According to rev-vdW-DF2//r²SCAN+rVV10, the reaction Ru(EtCp)2 → C14H17Ru* + H* (by C-H scission; Ru(EtCp)2 = bis(ethylcyclopentadienyl)ruthenium) at a full inhibitor layer of benzenethiol (bound by PhSH → C6H5S* + ½ H2; 1.9 per nm²) on clean ruthenium (0001) surface (A = 1.57 nm² per cell) (remark: not checked against measurements; the inhibitors move aside, over an unknown barrier) has an apparent activation energy relative to the separated reactants of 0.56 eV, a surface reaction barrier starting from the adsorbed state of 1.25 eV, an inhibitor-induced shift in transition-state energy (inhibited minus uninhibited surface, each at its best site) of 2.40 eV and a reaction energy before product desorption, relative to the separated reactants of 0.34 eV.
At the ωB97M-V//r²SCAN+rVV10 level, the reaction [C6H6N]* + Hf(OiPr)4 → OiPr* + [C6H6N]Hf(OiPr)3 (Hf(OiPr)4 = tetraisopropoxohafnium) at a full inhibitor layer of aniline (bound by aniline + OH* → C6H6N* + H2O; 4.2 per nm²), less one molecule per cell, on a-HfO2 with an OH site density of 6.7 sites/nm² (A = 1.19 nm² per cell) (remark: not checked against measurements; from a constrained structure, not a true saddle; one patch of a glass that a learned potential made) shows an apparent activation energy relative to the separated reactants of -0.79 eV.
At the r²SCAN+rVV10 level, the reaction HfCpCl3 → C5H4Cl3Hf* + H* (by C-H scission; HfCpCl3 = trichloro(cyclopentadienyl)hafnium) at a full inhibitor layer of aniline (bound by aniline → C6H6N* + ½ H2; 2.7 per nm²) on clean tungsten (110) surface (A = 1.48 nm² per cell) (remark: not checked against measurements) shows an apparent activation energy relative to the separated reactants of 0.64 eV, a surface reaction barrier starting from the adsorbed state of 1.41 eV, an inhibitor-induced shift in transition-state energy (inhibited minus uninhibited surface, each at its best site) of 3.54 eV and a reaction energy before product desorption, relative to the separated reactants of -0.19 eV.
According to optB88-vdW//r²SCAN+rVV10, the reaction [C8H18O3P]* + Ru(tmm)(CO)3 → [C8H18O3P]Ru(tmm)(CO)2* + CO (Ru(tmm)(CO)3 = tricarbonyl(trimethylenemethane)ruthenium) at a full inhibitor layer of octylphosphonic acid (bound by OctPO3H2 → PC8H18O3* + ½ H2; 5.0 per nm²), less one molecule per cell, on bare TiN(100) slab (A = 1.78 nm² per cell) (remark: not checked against measurements; from a constrained structure, not a true saddle) has an apparent activation energy relative to the separated reactants of 3.27 eV.
At the r²SCAN+rVV10 level, the reaction O-[C10H23Si]* + HfCl4 → O-HfCl3* + [C10H23Si]Cl at a full inhibitor layer of (dimethylamino)dimethyl(octyl)silane (bound by SiMe2(nOct)(NMe2) + H* → SiC10H23* + C2H7N; 2.8 per nm²) on a-SiO2 with an OH site density of 4.1 sites/nm² (A = 1.45 nm² per cell) (remark: not checked against measurements; an unconfirmed saddle; one patch of a glass that a learned potential made; the slab has a lower form) shows an apparent activation energy relative to the separated reactants of 1.56 eV and a surface reaction barrier starting from the adsorbed state of 2.22 eV.
According to optB88-vdW//r²SCAN+rVV10, the reaction Hf(NMe2)4 → Hf(NMe2)3* + NMe2* (Hf(NMe2)4 = tetrakis(dimethylamido)hafnium) at a full inhibitor layer of aniline (bound by aniline → C6H6N* + ½ H2; 3.9 per nm²), less one molecule per cell, on clean copper (100) surface (A = 1.01 nm² per cell) (remark: not checked against measurements) has an apparent activation energy relative to the separated reactants of 0.00 eV, a surface reaction barrier starting from the adsorbed state of 1.33 eV and a reaction energy before product desorption, relative to the separated reactants of -0.46 eV.